Simulation summary

| compound | symmetry | functional | result |
|---|---|---|---|
| tetragonal Pd2PtSb | P4/mmm, no. 123 | DFT (r2SCAN) | interband contribution to ε_2 at 0.5 eV 23; interband contribution to ε_2 at 0.75 eV 16; interband contribution to ε_2 at 1 eV 17; interband contribution to ε_2 at 1.25 eV 12; interband contribution to ε_2 at 1.5 eV 14; interband contribution to ε_2 at 2 eV 39 |
| tetragonal Pd9Cu2Ag | P4/mmm, no. 123 | DFT (r2SCAN) | V/N 14.6 Å³/atom |
| triclinic C12H17NO4 | P-1, no. 2 | r2SCAN+rVV10 | V/N 8.5 Å³/atom |
| monoclinic C4H4O4 | Pc, no. 7 | r2SCAN+rVV10 | stiffness coefficient c44 16.5 GPa; stiffness coefficient c55 13.1 GPa; stiffness coefficient c66 6.4 GPa; stiffness coefficient c15 2.3 GPa; stiffness coefficient c25 5.7 GPa; stiffness coefficient c35 6.9 GPa |
| Au8GaAl2 | C2/m | DFT (r2SCAN) | electron occupation of the 5d subshell per gold atom 9.7; normalized first moment of the occupied Au 5d projected density of states about E_F -5.00 eV; electron occupation of the 4s subshell per gallium atom 1.4; normalized first moment of the occupied Ga 4s projected density of states about E_F -6.69 eV; electron occupation of the 4p subshell per gallium atom 2.4; normalized first moment of the occupied Ga 4p projected density of states about E_F -4.21 eV |
| Li2Cu5Si4O14 | P-1 | r2SCAN+U | heat of formation -2.10 eV per atom |
| orthorhombic Mg8Rh2Ag | Cmmm, no. 65 | DFT (r2SCAN) | absorption cross section per unit volume of a small sphere in water from 400 to 700 nm 19 μm²/μm³; absorption cross section per unit volume of a small sphere in water from 700 to 1350 nm 5.4 μm²/μm³ |
| hexagonal Ca2RhAl3 | P6_3/mmc, no. 194 | DFT (r2SCAN) | interband contribution to ε_2 at 3 eV 9.0; interband contribution to ε_2 at 5 eV 5.4 |
| tetragonal IrPtGe4 | I4_1/amd, no. 141 | DFT (r2SCAN) | bandwidth of hyperbolic dispersion 0.00 eV; absorptive part ε_2 of the interband dielectric function averaged from 800 to 2500 nm 36 |
| monoclinic CaZrGe2O7 | C2, no. 5 | DFT (r2SCAN) | electron DOS effective mass 0.52 m₀; N_c at 300 K 9.4e+18 cm^-3; energy difference between the first and second conduction bands 0.62 eV; hole effective mass 3.4 m₀; density of states effective mass of holes 4.9 m₀; effective density of states in the valence band at 300 K 2.7e+20 cm^-3 |
| monoclinic Rb2N2Cl | C2/m, no. 12 | r2SCAN+rVV10 | electron effective mass 2.60 m₀ |
| LaMgGeF | P4/nmm | DFT (r2SCAN) | electron occupation of the 4p subshell per germanium atom 3.8; centre of gravity of the occupied Ge 4p states with respect to the top of the valence band -1.92 eV; electron occupation of the 2p subshell per fluorine atom 5.5; centre of gravity of the occupied F 2p states with respect to the top of the valence band -7.40 eV |
| orthorhombic Li2MnCl4 | Imma, no. 74 | r2SCAN+U | ⟨V_Bader⟩(Li) 3.7 Å3; ⟨V_Bader⟩(Mn) 11.3 Å3; ⟨V_Bader⟩(Cl) 31.3 Å3 |
| orthorhombic BaCaZnP2 | Cmc2_1, no. 36 | r2SCAN+rVV10 | V/N 26.4 Å³/atom |
| YMoO4 | C2/c | hybrid DFT (HSE06) | theoretical smallest valence-to-conduction band separation at the same k-point 1.42 eV |
| monoclinic Ta2NbZn | P2_1/m, no. 11 | DFT (r2SCAN) | interband contribution to ε_2 at 0.5 eV 115; interband contribution to ε_2 at 0.75 eV 76; interband contribution to ε_2 at 1 eV 47; interband contribution to ε_2 at 1.25 eV 38; interband contribution to ε_2 at 1.5 eV 25; interband contribution to ε_2 at 2 eV 18 |